DFT results

Calculations on tetragonal HfNb5VN7 (I4mm) with MACE-MPA-0 (machine-learned potential) yield a C44 of 60.34 GPa, a Poisson's ratio (Voigt–Reuss–Hill average) of 0.348, a polycrystalline longitudinal sound velocity of 7.022 km s⁻¹, a transverse sound velocity v_t of the polycrystalline aggregate of 3.387 km s⁻¹ and a Debye temperature derived from elastic moduli of 511.6 K.
With rev-vdW-DF2, we obtain for tetragonal MnCoS2 (P-4m2) a volume of 16.1 Å^3/atom.
With rev-vdW-DF2, we obtain for rhombohedral NbP6O12 (R-3) a calculated band gap E_g of 0.00 eV.
With r2SCAN+rVV10, we obtain for MoZn12 (Im-3) a volume of 14.9 Å^3/atom.